Calculated properties

| Compound | Space group | System | Theory | Remark | Result |
|---|---|---|---|---|---|
| Al7BN8 | Cm | Ir on Al's site, an ordered alloy, on the 4b site with 4 N neighbours at a mean 1.90 Å | HSE06 | spin-orbit coupling matters here, and is left out; less sure for a partly filled d or f shell; the host's gap may be too narrow | (−2/−1) CTL above the VBM 3.34 eV; (−2/−1) CTL below the CBM 1.71 eV; (−3/−2) CTL above the VBM 4.09 eV; (−3/−2) CTL below the CBM 0.95 eV; (−4/−3) CTL above the VBM 4.41 eV; (−4/−3) CTL below the CBM 0.63 eV |
| zinc-blende BP | F-43m | Au on B's site | HSE06 | spin-orbit coupling matters here, and is left out; less sure for a partly filled d or f shell; a charge may not be stable | (+1/+2) CTL above the VBM 0.01 eV; (+1/+2) CTL below the CBM 1.95 eV |
| intralayer S interstitial in free-standing monolayer 2H-MoS2 | - | - | HSE06 | the same atoms are lower as another defect; a charge is only barely stable; such values missed their lab check | (−1/0) CTL above the VBM 2.12 eV; (−1/0) CTL below the CBM 0.10 eV; absolute (0/-1) transition level (vacuum level = 0) -4.26 eV |
| 2H-AlN | - | Si_Al-V_Al, total magnetic moment 2 μB for q = +2 and 3 μB for q = +1, metastable configuration at q = +2 | HISS | may be a broken-symmetry spin state; the spin is unsure; the pair isn't bound at some charges; this method missed its lab check | (+1/+2) CTL above the VBM 0.73 eV; (+1/+2) CTL below the CBM 5.88 eV |
| ZrO2 | #29 | Si_i center | DD-RSH-CAM | a lower state may be missing; the guest may have taken a host atom's site; this method missed its lab check | (−4/−2) CTL above the VBM 5.66 eV; (−4/−2) CTL below the CBM 0.82 eV |
| zinc-blende ZnS | F-43m | interstitial B | r2SCAN with HSE06 band edges | a lower state may be missing; the host's gap may be too narrow | (0/+1) CTL above the VBM 2.13 eV; (0/+1) CTL below the CBM 1.25 eV; (−1/0) CTL above the VBM 2.84 eV; (−1/0) CTL below the CBM 0.54 eV |
| diamond (C) | - | Au_C center, total spin moment of 2 μB in the +1 charge state and 3 μB in the 0 charge state | HSE06 | the spin is unsure | (0/+1) CTL above the VBM 1.69 eV; (0/+1) CTL below the CBM 3.61 eV |
| ordered Mg0.125Zn0.875Se | #216 | As_Se center, site 16e of an ordered alloy, 4 Zn neighbours, ⟨d⟩ = 2.47 Å | HSE06 | the host's gap may be too narrow; not checked against measurements | (0/+1) CTL above the VBM 0.36 eV; (0/+1) CTL below the CBM 2.14 eV; (−1/0) CTL above the VBM 0.67 eV; (−1/0) CTL below the CBM 1.83 eV |